AuInO2 [R-3m]
functional: r2SCANh
volume: 15 Å³ per atom

Ni2Pt [Cmcm]
functional: DFT (r2SCAN)
largest atomic moment: 0.92 μB
magnetisation: 0.63 T
size of the spin polarisation at Fermi level: 77 %
lead of parallel spins over the best other order: 43 meV per magnetic atom

ilmenite-type ZnTiO3 [R-3], (0001) slab, on: cation
functional: r2SCAN+U
adsorption energy of CO on a metal or metalloid ion: -0.44 eV
adsorption energy of H2O on a metal or metalloid ion: -0.82 eV
adsorption energy of CO on a metal or metalloid ion less that of H2O: 0.39 eV

AuHf30C15PBr29 [Cm]
functional: DFT (r2SCAN)
net magnetic moment: 0.0 μB per atom

Li2PtSi3 [P63/mmc], (10-10) slab
functional: DFT (r2SCAN)
adsorption energy of whole CH4 in r2SCAN: -0.09 eV

PbTiO4 [Cmmm], (010) slab
functional: r2SCAN+rVV10
remark: the crystal distorts in a learned potential
semilocal ionisation energy: 7.41 eV
semilocal electron affinity: 6.12 eV

Na4P2S6 [C2/m]
functional: r2SCAN+rVV10
volume: 22 Å³ per atom

Ag2MgGeTe4 [I-42m]
functional: r2SCAN+rVV10
formation energy: -0.3 eV per atom

NaSbTe2 [P-3m1]
functional: r2SCAN+rVV10
volume: 31 Å³ per atom

Ag3SbSe2S2 [C2]
functional: r2SCAN+rVV10
density: 5.69 g/cm³
energy above competing phases: 44 meV/atom
cohesive energy: 3.11 eV/atom

GaAlSiO5 [Pnma]
functional: DFT (r2SCAN)
density: 3.97 g/cm³
energy above competing phases: 9 meV/atom
cohesive energy: 5.98 eV/atom

Cu2InGaO4 [P-3m1]
functional: DFT (r2SCAN)
shear modulus: 47 GPa
Young's modulus: 127 GPa

Ir2Al9 [P21/c]
functional: DFT (r2SCAN)
net magnetic moment: 0.0 μB per atom

RaAgBiTe3 [Cmcm]
functional: r2SCAN+rVV10
shear modulus: 20 GPa
Young's modulus: 51 GPa

NaAg3O4 [Pm-3n]
functional: DFT (r2SCAN)
density: 6.73 g/cm³
energy above competing phases: -29 meV/atom
cohesive energy: 3.15 eV/atom
states at Fermi level: 0.37 per eV per atom

Cu2ZnGeTe4 [I-42m]
functional: r2SCAN+rVV10
volume: 27 Å³ per atom